Simulation summary

orthorhombic Mo₂ZrO₈, under biaxial strain of -1.6% in the (001) plane by PBEsol => strain energy 3.384 meV per atom, ⟨σ∥⟩ (tension positive) -1.910 GPa
Zn₂PN₃ (space group Cmc2₁), uniaxial strain ε = -2% along [100] by r2SCAN => strain energy 3.795 meV per atom, longitudinal stress in uniaxial tension (+) or compression (−) -5.818 GPa
Ge₅Si (space group P3m1), uniaxial strain ε = +0.8% along [0001] by r2SCAN => strain energy 0.598 meV per atom, longitudinal stress in uniaxial tension (+) or compression (−) 1.261 GPa
ordered AlP₀.₅As₀.₃₇₅Sb₀.₁₂₅ (space group P3m1), uniaxial strain ε = -2.25% along [112̄0] by GFN1-xTB (tight binding) => strain energy 2.820 meV per atom, longitudinal stress in uniaxial tension (+) or compression (−) -1.980 GPa
Al₅GaN₅P (space group P3m1), under biaxial strain of +1% in the (0001) plane by MACE-MPA-0 (machine-learned potential) => strain energy 2.158 meV per atom, ⟨σ∥⟩ (tension positive) 2.884 GPa
BeHgS2 (space group P-4m2), -2.25% uniaxial strain along [001] by PBEsol => strain energy 1.949 meV per atom, longitudinal stress in uniaxial tension (+) or compression (−) -1.398 GPa
rock-salt AlN, under biaxial strain of +0.5% in the (001) plane by vdW-DF3-opt1 => strain energy 0.605 meV per atom, ⟨σ∥⟩ (tension positive) 2.385 GPa
Cu₂LuLaO₂Se₂ (space group P4mm), uniaxial strain ε = -0.8% along [100] by r2SCAN => strain energy 0.499 meV per atom, longitudinal stress in uniaxial tension (+) or compression (−) -1.176 GPa
Na2PdH6 (space group Fm-3m), +3% uniaxial strain along [001], other dimensions held by r2SCAN => strain energy 1.298 meV per atom, longitudinal stress in uniaxial tension (+) or compression (−) 1.279 GPa
CaTe (space group P6₃/mmc), under uniaxial strain of +1.5% in the [11̄00] direction, other dimensions fixed by PBEsol => strain energy 1.350 meV per atom, longitudinal stress in uniaxial tension (+) or compression (−) 0.962 GPa
Ta₂Si (space group I4/mcm), under biaxial strain of -1.5% in the (001) plane by r2SCAN (remark: doubtful) => strain energy 8.977 meV per atom
chalcopyrite AlAgSe₂, uniaxial strain ε = -2% along [100] by PBEsol => strain energy 1.043 meV per atom, longitudinal stress in uniaxial tension (+) or compression (−) -0.678 GPa
TiSiC₂ (space group P3m1), uniaxial strain ε = -1% along [0001] by OFR2 => strain energy 0.659 meV per atom, longitudinal stress in uniaxial tension (+) or compression (−) -1.565 GPa
AlIn₅As₂Sb₄ (space group P3m1), under biaxial strain of -1% in the (0001) plane by PBEsol => strain energy 1.911 meV per atom, ⟨σ∥⟩ (tension positive) -0.985 GPa
In2Al5As6Sb (space group R3m), -2.25% biaxial strain in the (0001) plane by PBEsol => strain energy 9.932 meV per atom, ⟨σ∥⟩ (tension positive) -2.995 GPa
15R-ZnS, under biaxial strain of +3% in the (0001) plane by PBEsol => strain energy 16.18 meV per atom, ⟨σ∥⟩ (tension positive) 4.315 GPa
low-pressure Mg₃BN₃, uniaxial strain ε = +1.5% along [11̄00] by PET-OMat-S (machine-learned potential) => strain energy 0.840 meV per atom, longitudinal stress in uniaxial tension (+) or compression (−) 1.510 GPa
Mg2Cd3S3Te2 (space group R3m), +1.6% uniaxial strain along [11-20] by PBEsol => strain energy 0.961 meV per atom, longitudinal stress in uniaxial tension (+) or compression (−) 0.694 GPa
ordered SrTa₀.₅Nb₀.₅F₇ (space group Pm), under biaxial strain of +1.5% in the (001) plane by PBEsol => strain energy 1.522 meV per atom, ⟨σ∥⟩ (tension positive) 1.192 GPa
AlV₃Nb₂ (space group R3̄m), under biaxial strain of -1.2% in the (112̄0) plane by PET-OMAD-S (machine-learned potential) => strain energy 2.918 meV per atom, ⟨σ∥⟩ (tension positive) -2.707 GPa
ordered Ga₀.₅Al₀.₅P (space group R3̄m), under biaxial strain of +1% in the (0001) plane by r2SCAN => strain energy 2.336 meV per atom, ⟨σ∥⟩ (tension positive) 1.845 GPa
ZnBeS₂ (space group P4̄m2), under biaxial strain of -1.5% in the (001) plane by r2SCAN => strain energy 3.210 meV per atom, ⟨σ∥⟩ (tension positive) -2.034 GPa
ordered In₀.₅Al₀.₅Sb₀.₂₅As₀.₇₅ (space group P4̄m2), uniaxial strain ε = -1.5% along [001] by r2SCAN+SOC => strain energy 1.075 meV per atom, longitudinal stress in uniaxial tension (+) or compression (−) -0.833 GPa
SnMgO₃ (space group P2₁/m), under biaxial strain of +3% in the (001) plane by MACE-MPA-0+D3(BJ) (machine-learned potential) => strain energy 10.64 meV per atom, ⟨σ∥⟩ (tension positive) 4.057 GPa
Ga₂Ag₃Ca (space group Cmmm), under biaxial strain of +2% in the (001) plane by HISS (remark: doubtful) => strain energy 6.373 meV per atom
InB₃Sb₂As₂ (space group Amm2), under biaxial strain of -3% in the (001) plane by MACE-MPA-0 (machine-learned potential) => strain energy 9.790 meV per atom, ⟨σ∥⟩ (tension positive) -2.750 GPa
Pb6CdSTe6 (space group R3m), -0.75% biaxial strain in the (0001) plane by MACE-MPA-0 (machine-learned potential) => strain energy 0.696 meV per atom, ⟨σ∥⟩ (tension positive) -0.449 GPa
Mg₅CaAs₄ (space group P3̄m1), under biaxial strain of -1.5% in the (101̄0) plane by LDA => strain energy 3.218 meV per atom, ⟨σ∥⟩ (tension positive) -1.637 GPa
In₆PSb₅ (space group C222), under +6.75% shear between [100] and [010] by r2SCAN => strain energy 14.67 meV per atom, τ 2.090 GPa
layered NbLiO₂, uniaxial strain ε = -3% along [112̄0] by PET-OMat-S+D3(BJ) (machine-learned potential) => strain energy 10.93 meV per atom, longitudinal stress in uniaxial tension (+) or compression (−) -12.24 GPa
ordered Ca₂AsBr₀.₅I₀.₅ (space group R3̄m), under +4.5% shear between [112̄0] and [11̄00] by LDA => strain energy 4.961 meV per atom, τ 1.274 GPa
beta-Si₃N₄ (space group P6₃/m), under +3.38% shear between [0001] and [112̄0] by PBEsol => strain energy 3.601 meV per atom, τ 3.259 GPa